{"compound": "YCu2As2", "space_group": "P-3m1", "system": "(11-20) surface, 6.0 Å film", "method": "HSE06", "computed band gap [eV]": 0.0}
{"compound": "triclinic ZnCo3Te4O12", "space_group": "P-1, triclinic", "method": "HSE06", "remark": "not the ground state", "energy of formation [eV/atom]": -1.2}
{"compound": "SrTeO4", "space_group": "C2/c", "system": "neutral Sr-on-Te antisite, 24-atom cell, from the pure elements", "method": "HSE06", "remark": "doubtful: two programs disagree under PBEsol", "defect formation energy [eV]": 3.5}
{"compound": "tetragonal NbMo(100)", "space_group": "P4/nmm, tetragonal", "system": "4.5 Å film", "method": "HSE06", "work function [eV]": 4.4}
{"compound": "tetragonal Au3Ag2", "space_group": "P4/m, tetragonal", "system": "neutral silver self-interstitial, 30-atom cell", "method": "TM", "density of states within about 0.4 eV of the Fermi level [states/eV per atom]": 0.262}
{"compound": "trigonal Ag3AlGa2S6", "space_group": "P31m, trigonal", "method": "r²SCAN", "volume [Å³/atom]": 19}
{"compound": "YPdZnGe2", "space_group": "I-4m2", "system": "neutral Zn-on-Pd antisite, 25-atom cell", "method": "PBEsol", "density of states within about 0.4 eV of the Fermi level [states/eV per atom]": 0.285}
{"compound": "monoclinic Pd2Au6Al(100)", "space_group": "C2/m, monoclinic", "system": "14.1 Å film", "method": "r2SCAN+SOC", "computed band gap [eV]": 0.0}
{"compound": "rhombohedral Ca2ZnTeO6", "space_group": "R3, rhombohedral", "system": "scandium-on-calcium substitution (site 1 of 2), 1 in 6", "method": "HSE06", "remark": "doubtful: it includes the strain energy of another functional's geometry", "substitution energy [eV]": -0.1}
{"compound": "monoclinic Nb4CuNiAl6", "space_group": "P2/m, monoclinic", "method": "PBEsol", "volume [Å³/atom]": 15}
{"compound": "monoclinic YHf2Ni9", "space_group": "C2/m, monoclinic", "method": "r²SCAN", "lattice constant a [Å]": 8.373, "lattice constant b [Å]": 4.834, "lattice constant c [Å]": 8.323}
{"compound": "tetragonal MnPdNiGa(100)", "space_group": "I-4m2, tetragonal", "system": "5.7 Å film", "method": "HSE06", "work function [eV]": 4.2}